Computed values

| Crystal | Space group | System | Functional | Result |
|---|---|---|---|---|
| θ-aluminum(III) oxide | - | oxygen–aluminum divacancy | DFT-HSE06 | net spin magnetic moment m_s at defect charge +1 2 μB; net spin magnetic moment m_s at defect charge 0 1 μB; net spin magnetic moment m_s at defect charge -1 0 μB; net spin magnetic moment m_s at defect charge -2 1 μB; net spin magnetic moment m_s at defect charge -3 0 μB |
| CuBSe2 | Pna21 | F-on-Se substitution, Wyckoff site 4a, x = 0.11, y = 0.14, z = 0.61 | r²SCAN with HSE06 band edges | number of unpaired electrons in the +1 charge state 0.00; number of unpaired electrons in the -1 charge state 0.00; number of unpaired electrons in the -2 charge state 1 |
| orthorhombic disilver sulfate | - | (111) surface, outermost layer Ag, subsurface O, from the bulk band edges | DFT-r2SCAN | ionization energy 5.70 eV |
| Nb2Mg4O9 | P-3c1 | - | DFT-r2SCAN | convex hull distance ΔE_hull 0.0 meV atom⁻¹; cohesion energy 6.02 eV/atom; ρ 4.39 g cm⁻³ |